Calculated properties

bismuth chromium fluoride (BiCrF6) (R-3, rhombohedral) was studied in r2SCAN+rVV10, where its ΔEf equals -2.84 eV/atom.
Within LDA, In2PbI4 (C2/m) (remark: doubtful: it includes the strain energy of another functional's geometry) is found to have a ΔEf of -0.72 eV/atom.
LiGaC (F-43m) was studied in RPA@r2SCAN, where its ΔEf equals 0.01 eV/atom.
Within PBEsol, Ta2CN (P-3m1) is found to have a ΔEf of -0.69 eV/atom.
BaAl2SiSn (P3m1) was studied in PET-OMAD-S (machine-learned potential), where its ΔEf equals -0.25 eV/atom.
Sr6SeTe5 (C2/m, monoclinic) was studied in r2SCAN, where its ΔEf equals -2.09 eV/atom.
Within HSE06, MgLaRhSi2 (I-4m2) is found to have a ΔEf of -0.84 eV/atom.
Sn3Ge8C (P3m1, trigonal) was studied in LDA, where its ΔEf equals 0.37 eV/atom.